Calculated properties

According to r²SCAN, the (F_O + Ca_La) complex in rhombohedral perovskite lanthanum aluminum oxide (in its lowest form at each charge) (remark: rough, as the host's stress is far from linear; depends on the cell's size; not checked against measurements) has a P_min (q = 0), lowest principal value of the elastic dipole tensor Pij (P > 0 for expansion) of -8.6 eV, a median of the three elastic dipole tensor eigenvalues for the defect with charge 0 (positive when the crystal tends to expand) of -7.3 eV and a largest principal value of the elastic dipole tensor in charge state 0 (positive for lattice expansion) of 9.6 eV.

According to r²SCAN, P on As's site at the As core of the 30° Shockley partial in GaAs (space group F-43m) (Burgers vector 1/6⟨112⟩, line along ⟨110⟩, glide plane (111), core structure: glide set, with its core atoms paired along the line, one defect per 16.0 Å of line) (remark: this method missed its lab check in Si) has a defect–dislocation interaction energy, attraction counted as positive, Fermi energy 0.1 eV above the valence band edge of 0.11 eV and a defect–dislocation interaction energy, attraction counted as positive, Fermi energy 0.65 eV above the valence band edge of 0.11 eV.

At the GGA-PBEsol level, an adsorbed manganese cluster of 2 atoms on clean InP(110) (lowest form found, unreacted with the surface) (remark: the same calculation in r2SCAN+rVV10 missed its lab check; an atom lies within the surface; a much lower form may have been missed; rests on an intact structure that is metastable against reacting with the surface; the heaped form may be barely stable, or a saddle) shows a per-atom atomization energy of the supported cluster, to free atoms and the bare surface of 3.15 eV.

At the HSE06 ΔSCF on r2SCAN geometries level, the (V_S + Na_Zn) complex in zinc blende ZnS (space group #216) (charge +1, atom: S with 3 Zn at 2.28 to 2.30 Å and 1 Na at 2.63 Å, 2.6 Å from the defect) (remark: such values missed their lab check, which had only other elements) shows a S 2p BE shift vs. pristine crystal of -0.30 eV.